r2SCAN+rVV10 predicts that anti-K2NiF4-type K4OBr2 has a Br quadrupolar coupling constant C_Q (absolute value) of 15.4 MHz and a highest Br NQR frequency of 7.72 MHz. r2SCAN+U predicts that CoGeTeO6 (space group P-31c) has a Ge quadrupolar coupling constant C_Q (absolute value) of 11.0 MHz, a highest Ge NQR frequency of 1.83 MHz, a principal component of the electric field gradient at the tellurium site of 4.50 ×10²¹ V/m², an asymmetry parameter η of the Te EFG tensor of 0.00, a principal component of the electric field gradient at the oxygen site of -11.9 ×10²¹ V/m² and an asymmetry parameter η of the O EFG tensor of 0.63. r²SCAN predicts that TaVO5 (space group P4/n) has a V quadrupolar coupling constant C_Q (absolute value) of 3.50 MHz and a highest V NQR frequency of 0.750 MHz. r²SCAN gives VIrAl2 (space group P4/mmm) an Al quadrupolar coupling constant C_Q (absolute value) of 1.93 MHz and a highest Al NQR frequency of 0.578 MHz.